According to OFR2, TaRh2Cu (P4/mmm) (remark: doubtful: it includes the strain energy of another functional's geometry) has a formation enthalpy of -0.45 eV/atom.
According to DFT-PBEsol, trigonal RbK2Cl3 (P-3m1, trigonal) has a calculated minimum direct band gap of 4.999 eV.
According to DFT (LDA), tetragonal BaPtIrGe2 (I-4m2, tetragonal) has a V/N of 20.7 A^3/atom.
According to DFT (LDA), tetragonal Mn2B (I4/mcm, tetragonal) (+2% biaxial strain in the (100) plane) has a DOS within ~0.2 eV of EF of 0.891 states/eV per atom, a strain energy Es of 13.21 meV atom⁻¹ and a ⟨σ∥⟩ (tension positive) of 11.78 GPa.
At the DFT-PBEsol level, rock-salt InSe shows a DOS within ~0.2 eV of EF of 0.485 states/eV per atom and an average band velocity magnitude at EF of 8.740 10⁵ m/s.
At the hybrid DFT (HSE06) level, tetragonal Sc4TiNbIn6 (I4/mmm, tetragonal) (remark: doubtful) shows a magnetic moment per atom of 0.15 μ_B/atom.
According to AM05, tetragonal AuCd2AlS4 (I-42m, tetragonal) has a V/N of 22.7 A^3/atom.
According to hybrid DFT (HSE06), tetragonal Al2BP3 (I-4m2, tetragonal) has a calculated minimum direct band gap of 1.894 eV.
At the DFT (r2SCAN) level, monoclinic Mg2Sn2P3As (C2, monoclinic) (+1.5% biaxial strain in the (001) plane) shows a lowest optical phonon frequency at Γ (imaginary shown as negative) of 84.06 cm-1.
At the DFT-PBEsol level, trigonal ZrCo2P2 (P-3m1, trigonal) (at 3 GPa) shows a DOS within ~0.2 eV of EF of 0.815 states/eV per atom.
At the DFT-PBEsol level, tetragonal CuAgSn (P4/nmm, tetragonal) (remark: without LO-TO splitting) shows an ω_max(Γ) of 192 cm-1.
According to DFT (r2SCAN), tetragonal ZnAlBO4 (I-4, tetragonal) (+1.6% biaxial strain in the (001) plane) (remark: without LO-TO splitting) has an ω_max(Γ) of 931 cm-1.
According to DFT-PBEsol, CsLiZnSe2 (I-4m2) has a bulk modulus B of 29 GPa.
According to r²SCAN+rVV10, monoclinic IrCu2 (C2/m, monoclinic) has a formation enthalpy of 0.18 eV/atom.
At the PET-OMat-S (machine-learned potential) level, orthorhombic Ag4Zn2Ge (Cmmm, orthorhombic) shows a formation enthalpy of 0.05 eV/atom.
According to optB88-vdW, cubic Au2AgZn (Fm-3m, cubic) (at 16 GPa) has a V/N of 15.4 A^3/atom.
According to DFT (LDA), Mn3GaC (Pm-3m) has a calculated energy gap of 0.00 eV.
At the DD-RSH-CAM level, trigonal MgHg2Zn3Te6 (P3m1, trigonal) shows a calculated minimum direct band gap of 1.365 eV.
At the DFT-PBEsol level, RuCuAl2 (Cmmm) shows a lowest optical phonon frequency at Γ (imaginary shown as negative) of 136.6 cm-1, a λ of 0.263 and an electron mean free path (EMFP) at room temperature of 12.01 nm.
At the r²SCAN+SOC level, monoclinic ReWS2Se2 (Cm, monoclinic) (remark: doubtful: it includes the strain energy of another functional's geometry) shows a formation enthalpy of -0.49 eV/atom.
According to r²SCANh, monoclinic Au2InAlS2Se2 (C2, monoclinic) (-2% biaxial strain in the (010) plane) has a calculated energy gap of 2.65 eV.
According to DFT (r2SCAN), ZrCuSiP (P4/nmm) has a DOS within ~0.2 eV of EF of 0.157 states/eV per atom.
At the B1WC level, orthorhombic In2SeBr2Cl2 (Fmmm, orthorhombic) shows a calculated energy gap of 2.09 eV.
According to DFT-PBEsol, Be2Zn2TeS3 (Cm) has a formation enthalpy of -0.76 eV/atom.